Formula & Symmetry & System & Method & Remark & Isotropic ²⁹Si hyperfine parameter A_iso [MHz] & Axial component b of the ²⁹Si hyperfine tensor (A∥ = a + 2b) [MHz] \\
\hline
quartz (silica) & #154 & interstitial Na atom adjacent to a substitutional C impurity at the O site, charge 0, spin 1/2, about C1 symmetry, nucleus: Si with 3 O at 1.61 to 1.62 Å and 1 C at 1.82 Å, 1.82 Å from the atom with the most spin & PBEsol on HSE06 geometries & the isotropic part lacks core polarization & 39.7 & -1.18 \\
diamond cubic Si & Fd-3m & Au on Si's site next to interstitial Li, charge +1, spin 3/2, about C3v symmetry, nucleus: Si with 3 Si at 2.34 Å and 1 Au at 2.42 Å, 2.42 Å from the atom with the most spin & PBEsol on HSE06 geometries & the ground state is unsure; the isotropic part lacks core polarization & -8.42 & -7.17 \\
4H-SiC & P63mc & B on Si's site next to interstitial F, 4H polytype, charge -1, spin 1/2, on the quasi-cubic site of Si, about C1 symmetry, nucleus: Si with 4 C at 1.83 to 1.89 Å, 4.29 Å from the atom with the most spin & r²SCAN on HSE06 geometries & this charge is never the stable one; the isotropic part lacks core polarization & -31.9 & -3.25 \\
hafnon (hafnium silicate) & - & Si-on-Hf antisite adjacent to a substitutional F impurity at the O site, charge +2, spin 1/2, about C1 symmetry, nucleus: Si with 5 O at 1.69 to 1.93 Å and 1 Si at 2.52 Å, part of the defect, 3.15 Å from the atom with the most spin & DD-PBE0 on HSE06 geometries & the isotropic part lacks core polarization & 0.92 & -0.39 \\
beta-Si3N4 & P63/m & Os on Si's site, charge -1, spin 1/2, about Cs symmetry, nucleus: Si with 4 N at 1.66 to 1.75 Å, 3.09 Å from the atom with the most spin, mean of 2 alike & r²SCAN on HSE06 geometries & the isotropic part lacks core polarization & -37.0 & -1.88 \\